[r²SCAN ΔSCF on r²SCAN+rVV10 geometries] Pt(111) with a quarter monolayer of O adsorbed at fcc hollows in a (2×2) pattern, surface Pt atom (bonded to 9 Pt, and to Cl of the adsorbate; 1.2 Å below the adsorbate-free surface's top heavy atom) beside reacted SiMe3Cl (split into C3H9Si (on O) and Cl (on Pt)), adsorbed at a surface density of 0.94 × 10¹⁴ per cm² (remark: its lab check passed, but had no case like this; other products may be lower): core-level Pt 4f7/2 binding energy (from the Fermi level, calibrated to one measured line) = 71.26 eV, core-level Pt 4f7/2 binding-energy shift (relative to the substrate's own line) = 0.19 eV, initial-state part of the Pt 4f7/2 shift (relative to the substrate's own line) = 0.04 eV, final-state (screening) part of the Pt 4f7/2 shift (relative to the substrate's own line) = 0.15 eV